Simulation summary

tetragonal Al$_{4}$SnSb$_{2}$Te [I$\bar{4}$2m] | PBEsol | E$_{form}$: -0.1 eV atom⁻¹
orthorhombic Rh$_{2}$CuIn$_{3}$ [Cmmm] | r2SCAN-L | E$_{form}$: -0.3 eV atom⁻¹
Be2Al2Si2P3N3 [P1] | r2SCAN+D3(BJ) (remark: doubtful: it includes the strain energy of another functional's geometry) | E$_{form}$: -0.7 eV atom⁻¹
orthorhombic TaNi$_{2}$Cu [Pmmm] | HSE06 | E$_{form}$: 0.0 eV atom⁻¹
orthorhombic SrPdZn$_{2}$In [Imm2] | LDA (remark: doubtful: it includes the strain energy of another functional's geometry) | E$_{form}$: -0.4 eV atom⁻¹
tetragonal Pt$_{4}$Ag [I4/m] | PBEsol | E$_{form}$: 0.0 eV atom⁻¹
tetragonal YCuGa$_{5}$ [P4/mmm] | LAK (remark: doubtful: it includes the strain energy of another functional's geometry) | E$_{form}$: -0.3 eV atom⁻¹
tetragonal IrAl$_{5}$ [I4/mcm] | HSE06 (remark: doubtful: it includes the strain energy of another functional's geometry) | E$_{form}$: -0.6 eV atom⁻¹